| compound | space group | theory | result |
|---|---|---|---|
| TcHgTl2Cl8 | P-1, triclinic | r2SCAN+rVV10 | average Bader charge of Tl 0.78 e; average Bader charge of Hg 0.88 e; average Bader charge of Tc 1.71 e; average Bader charge of Cl -0.52 e |
| V3Br8 | R-3m, rhombohedral | r2SCAN meta-GGA | average vanadium spin moment with its induced spin polarisation included 2.33 μ_B |
| LiPbBiF8 | I-4 | r2SCAN meta-GGA | formation energy relative to the convex hull 23 meV per atom; crystal binding energy relative to isolated atoms 3.73 eV/atom; density ρ 6.39 g/cm^3; spin-orbit-corrected formation energy per atom -2.394 eV/atom |
| Ga2VTa8 | C2/m, monoclinic | r2SCAN meta-GGA | partial DOS of Ta 5d states at EF per eV and Ta atom 0.78; partial DOS of V 3d states at EF per eV and V atom 0.96; partial DOS of Ga 4s states at EF per eV and Ga atom 0.054; partial DOS of Ga 4p states at EF per eV and Ga atom 0.34 |
| ordered Ti3In0.5Al0.5 | P-6m2, hexagonal | r2SCAN meta-GGA | ε2^inter(0.5 eV) 89; ε2^inter(0.75 eV) 59; ε2^inter(1 eV) 47; ε2^inter(1.25 eV) 31; ε2^inter(1.5 eV) 22; ε2^inter(2 eV) 25 |
| PuNi3-type Ni3Pr | - | r2SCAN meta-GGA | Fermi-level density of states 0.75 per eV per atom |
| Ti5Si3 | P63/mcm | r2SCAN meta-GGA | spectral extent of optical hyperbolicity 0.00 eV; avg. Im ε_inter for λ from 800 to 2500 nm 33 |
| PdBaSi2 | Pmmn, orthorhombic | r2SCAN meta-GGA | Vzz(Ba) -4.99 ×10²¹ V/m²; asymmetry parameter η of the Ba EFG tensor 0.78; modulus of the barium nuclear quadrupole coupling e²Qq/h 28.5 MHz; highest nuclear quadrupole resonance frequency of barium 15.6 MHz; Vzz(Pd) 4.54 ×10²¹ V/m²; asymmetry parameter η of the Pd EFG tensor 0.43 |